When a neutral As-on-Ga antisite (site 2 of 4) in Ga4AlAsSb4 (Imm2) (50-atom cell) is calculated with HISS+SOC, the calculated width of the largest electronic gap close to E_F is 0.539 eV and the calculated energy gap between occupied and unoccupied states is 0.539 eV.

We ran PET-OMAD-S (machine-learned potential) on tetragonal Zr2MoAu (P4/mmm, No. 123) and found that its C44 is 47.03 GPa, its Poisson's ratio from the Hill-averaged bulk and shear moduli is 0.366, its polycrystalline longitudinal sound velocity is 4.298 km s⁻¹, its v_t (polycrystal) is 1.976 km s⁻¹ and its elastic-constant Debye temperature T_D is 249.7 K.

We ran r2SCAN on the (110) surface of PdAsO4 (I41md) (9.2 Å film) and found that its WF is 7.35 eV.

When the (11-20) surface of KAcSeTe (R3m) (7.0 Å film) is calculated with HSE12, the E_vac − E_CBM is 2.17 eV.

We ran r²SCAN+rVV10 on PdNiSn4 (P21/c) (remark: doubtful: it includes the strain energy of another functional's geometry) and found that its ΔE_f is -0.16 eV atom⁻¹.

When a neutral Al monovacancy (V_{Al}) (next to 3 As and 1 Sb) in monoclinic Ga2AlAs2Sb (Pm, No. 6) (24-atom cell) is calculated with SCAN+rVV10, the calculated width of the largest electronic gap close to E_F is 0.331 eV and the calculated energy gap between occupied and unoccupied states is 0.000 eV.

When a vanadium-for-Ta substitution in rhombohedral Ta2RhC (R-3m, No. 166) (1 in 14) is calculated with HSE06, the energy of substitution is 0.31 eV.

We ran HSE06 on cubic MgRh2 (Fd-3m, No. 227) and found that its density of states N(E) averaged over approximately E_F ± 0.4 eV is 0.583 states/eV per atom.